Ag2Pd4Sr (I4/mmm, No. 139) by r²SCAN => E_f -0.3 eV per atom
Mn3O8P2 (P2_1/c, No. 14) by r2SCAN+U => E_f -2.4 eV per atom [experiment: Mn3O8P2 (phase not stated): formation enthalpy = -771 kcal/mol, or -2.57 eV/atom (298 K, precipitated)]
F7HfMnRb (Cmcm, No. 63) by r2SCAN+U => E_f -3.6 eV per atom
HfLa2P4Sc (P2/m, No. 10) by r²SCAN => E_f -1.7 eV per atom
Rh7Sn3 (C2/m, No. 12) by r²SCAN => E_f -0.3 eV per atom
Al5CoSc3 (Amm2, No. 38) by r²SCAN => E_f -0.5 eV per atom
NiSe (P4_2/mnm, No. 136) by r²SCAN => E_f -0.3 eV per atom [experiment: NiSe (phase not stated): formation enthalpy = -14.1 kcal/mol (298 K)]
Br6CrIn2Li (P2_1/c, No. 14) by r2SCAN+U+rVV10 => E_f -1.0 eV per atom
Ba2NpTiO6 (Fm-3m) by r²SCAN => E_f -3.4 eV per atom
LiNbIrIn (F-43m) by r²SCAN => E_f -0.5 eV per atom
Al3C3Cr4V2 (C2/c, No. 15) by r²SCAN => E_f -0.3 eV per atom
CeHSiZn (P3m1, No. 156) by r²SCAN => E_f -0.7 eV per atom
C14H2F10N2O2 (P2_1/c, No. 14) by r2SCAN+rVV10 => E_f -0.8 eV per atom
CrMg6O8Zn (P4/mmm, No. 123) by r2SCAN+U => E_f -2.7 eV per atom
LiSr2CuN2 (P42/mnm) by r²SCAN => E_f -0.6 eV per atom
MoPd3Pt3 (P6_3/m, No. 176) by r²SCAN => E_f -0.2 eV per atom
CoMn6Rh (P4/mmm, No. 123) by r²SCAN => E_f -0.2 eV per atom
Ba2RhRuSi2 (P-4m2, No. 115) by r2SCAN+rVV10 => E_f -0.7 eV per atom
GdGe2Pd2 (I4/mmm, No. 139) by r²SCAN => E_f -0.8 eV per atom
HfV14W (Cmmm, No. 65) by r²SCAN => E_f 0.0 eV per atom
IrRh2V3 (Cmmm, No. 65) by r²SCAN => E_f -0.5 eV per atom
SrYPd2P2 (P-3m1) by r²SCAN => E_f -1.3 eV per atom
BaPd9Sc2 (R-3m, No. 166) by r²SCAN => E_f -0.6 eV per atom
Zr6RhGe2 (P-62m) by r²SCAN => E_f -0.7 eV per atom